- Si, nearest-neighbor Se(Si)–Se(Si) pair, in its lowest form at each charge: r²SCAN transition level above valence band (+1/0) 0.66 eV, pressure coefficient of the transition level's height above the valence band (+1/0) -11 meV/GPa, pressure coefficient of the transition level's depth below the conduction band (+1/0) -7 meV/GPa
- the gas-phase oxidative addition NbHCp2 + Si2H6 → NbH(SiH3)2Cp2: r2SCAN-D4 on a saddle from the learned potential OrbMol-v2 (remark: not checked against measurements; DFT didn't confirm this saddle) transition-state electronic energy relative to the separated reactants (triplet path) 77.4 kJ/mol